- Pt3Pd5Ge8 (Pm), under biaxial strain of +0.5% in the (100) plane: PBE a 5.780 Å, lattice constant b 3.697 Å, lattice constant c 12.58 Å, calculated density 10.49 g cm⁻³, average nearest-neighbor distance 2.515 Å, shortest bond length from Pd to its first coordination sphere 2.509 Å
- Li4NCl (R-3m), under biaxial strain of -2% in the (0001) plane: GLLB-SC (remark: doubtful) hole effective mass (harmonic mean over directions) 1.079 mₑ